Formula  Symmetry  Case  Functional  Ionisation energy [eV]
rhombohedral ZnGePAs  R3m  (11-20) surface, film thickness 7.8 Å  LDA  5.26